Task: estimate the LDA result for the (001) face of titanium manganese oxide (TiMnO4) in P2/c (4.9 Å film) (remark: not the ground state).
Answer: largest spin moment on one atom 2.806 μB

Q: What does PBEsol give for a neutral La antisite on the Mg site (La_{Mg}) (next to 2 Cu, 5 La, 4 Mg and 1 Pt) in Mg-La-Pt-Cu compound Mg4La2PtCu in Amm2 (32-atom cell)?
A: The density of states within about 0.4 eV of the Fermi level is 0.672 states/eV per atom.

Task: estimate the PET-OMat-S (machine-learned potential) result for Sr2Ni4GeSi in P-3m1.
Answer: volume 19 Å³ per atom

Task: estimate the r²SCAN result for the (110) face of Ti-Cr-Rh compound Ti5CrRh4 in P4/mmm (8.4 Å film) (remark: doubtful).
Answer: surface energy 1.9 J/m²

Q: What does r²SCAN+rVV10 give for the (10-10) face of C14 HfFe2 (8.4 Å film) (remark: doubtful: it includes the strain energy of another functional's geometry)?
A: The surface energy is 2.8 J/m².

Task: estimate the r²SCAN+rVV10 result for the (100) face of Ti-Mo compound Ti2Mo3 in C2/m (19.0 Å film).
Answer: density of states within about 0.2 eV of the Fermi level 0.981 states/eV per atom

Task: estimate the SevenNet-l3i5 (machine-learned potential) result for a neutral Al antisite on the Co site (Al_{Co}) (site 1 of 3) in Co-Ni-Al compound Co5Ni2Al7 in P-1 (28-atom cell, from the pure elements).
Answer: defect formation energy 1.5 eV

Q: What does HSEsol give for Au substituting for Mg (14-fold site) in BaMg6Al2 in P4/mmm (2.08% Au)?
A: The density of states within about 0.4 eV of the Fermi level is 0.371 states/eV per atom.

Q: What does PBEsol give for Rh substituting for Sc (8-fold site) in Sc5Si3 in P63/mcm (1 in 20)?
A: The lattice constant a is 7.792 Å, the lattice constant c is 5.645 Å, the mean distance from the doped site to its 8 nearest neighbours is 2.659 Å and the change in volume per atom is -2.699 %.

Task: estimate the HSE06 result for the (11-20) face of cesium sodium iron hydride (Cs2NaFeH6) in P-3m1 (9.2 Å film).
Answer: ionization potential 3.6 eV

Q: What does EV93 give for Gd2Ge2O7 in C2/m?
A: The largest spin moment on one atom is 6.755 μB.

Q: What does HSE06 give for Mn at the Nb position (Mn_{Nb}) in niobium telluride (Nb3Te4) in P6_3/m (1 in 18)?
A: The density of states within about 0.4 eV of the Fermi level is 0.255 states/eV per atom, the spin polarisation near the Fermi level is -15.78 %, the net spin moment of the cell is 3.989 μB and the largest spin moment on one atom is 4.368 μB.

Q: What does r²SCAN give for the (110) face of Ta-Co-Cu-Al compound TaCoCuAl in F-43m (4.2 Å film)?
A: The ionization potential is 4.6 eV.

Task: estimate the TPSS result for indium gallium aluminum phosphide (InGa2AlP4) in P-42m (remark: doubtful: it includes the strain energy of another functional's geometry).
Answer: energy of formation -0.4 eV per atom

Q: What does LDA give for magnesium mercury sulfide (MgHg2S3) in Imm2?
A: The volume is 24 Å³ per atom.

Task: estimate the PBEsol result for the (11-20) face of Hf4InC2As in P-6m2 (8.3 Å film).
Answer: density of states within about 0.2 eV of the Fermi level 0.483 states/eV per atom

Task: estimate the r²SCAN-L result for CuPSe in Pnma.
Answer: density of states within about 0.4 eV of the Fermi level 0.199 states/eV per atom

Q: What does r²SCAN give for hafnium zirconium niobium nitride (Hf6ZrNbN8) in C2?
A: The density is 12.36 g/cm³, the mean distance to the nearest neighbour is 2.232 Å, the lattice constant a is 6.405 Å, the lattice constant b is 12.72 Å, the lattice constant c is 5.519 Å and the β of the conventional cell is 125.2 °.

Task: estimate the vdW-DF-cx result for Sn at the vanadium position (Sn_{V}) in rutile vanadium dioxide in P4_2/mnm (1 in 8).
Answer: density of states within about 0.4 eV of the Fermi level 0.475 states/eV per atom, spin polarisation near the Fermi level 77.00 %, net spin moment of the cell 6.972 μB and largest spin moment on one atom 1.243 μB

Task: estimate the rev-vdW-DF2 result for hafnium tin sulfide (HfSnS4) in P2_1/m.
Answer: computed band gap 0.9 eV

Task: estimate the r²SCAN result for a neutral S vacancy in CoSO4 in Pnma (48-atom cell) (remark: not the ground state).
Answer: net spin moment of the cell 26 μB and largest spin moment on one atom 2.696 μB

Task: estimate the LDA result for barium aluminum indium oxide (Ba3AlInO6) in Cmcm (remark: doubtful: it includes the strain energy of another functional's geometry).
Answer: energy of mixing from Ba3In2O6 and Ba3Al2O6 in the I4/mmm structure -14.52 meV/atom

Task: estimate the mTASK result for the (100) face of lanthanum rhodium nickel silicide (LaRhNiSi2) in I-4m2 (8.1 Å film).
Answer: work function 3.5 eV

Task: estimate the r²SCAN result for the (110) face of Sc-Zr-Pt-Pd compound ScZrPtPd in F-43m (7.0 Å film).
Answer: density of states within about 0.2 eV of the Fermi level 0.600 states/eV per atom

Task: estimate the PBEsol result for a (001)-cut slab of Pd-Au-Cu compound Pd2AuCu2 (about 9 Å thick ({110} on the underlying tetragonal axes), with Zn for the outermost Pd).
Answer: work function 4.2 eV

Task: estimate the r²SCAN result for a neutral Cu vacancy (12-fold site) in Zr5Cu3 in P4/mmm (32-atom cell) (remark: doubtful: the cells may differ in a second way, such as a distortion that only some of them made, so their differences needn't come from the stated change).
Answer: density of states within about 0.4 eV of the Fermi level 0.854 states/eV per atom

Q: What does SCAN+rVV10 give for Rb substituting for Sr (8-fold site) in β-Sr2SiO4 in P21/c (1 in 8)?
A: The net spin moment of the cell is 0.999 μB and the largest spin moment on one atom is 0.200 μB.

Task: estimate the r²SCAN result for a neutral C vacancy (V_{C}) in Ta4C2SiGe in P-6m2 (32-atom cell, from the pure elements).
Answer: defect formation energy 2.3 eV

Q: What does HSE06 give for a neutral Al vacancy (V_{Al}) in silver cadmium aluminum selenide (AgCd2AlSe4) in I-42m (32-atom cell)?
A: The computed gap between filled and empty levels is 0.000 eV.

Task: estimate the PET-OMat-S (machine-learned potential) result for the Y-Nb-Ru compound Y3NbRu4 in P4/mmm.
Answer: volume 19 Å³ per atom

Q: What does r²SCAN+rVV10 give for the (001) surface of FeCo4Ni4 in I4/mmm (3.5 Å film)?
A: The work function is 4.7 eV.

Q: What does HSE06 give for the (001) face of nickel zinc oxide (Ni4ZnO5) in Immm (7.3 Å film) (remark: not the ground state; doubtful)?
A: The computed band gap is 1.3 eV.